Task: estimate the DFT-r2SCAN result for Nb$_4$As$_3$ [Cmcm].
Answer: formation energy per atom -0.70 eV atom⁻¹

Q: What does r²SCAN+rVV10, against HSE06's band edges give for P on S's site in Ag2HgGeTe2S2 [C2]?
A: The energy of the defect's acceptor level (E$_{VBM}$ = 0) is 0.54 eV and the depth of the defect's deepest level from the nearer band edge is 0.33 eV.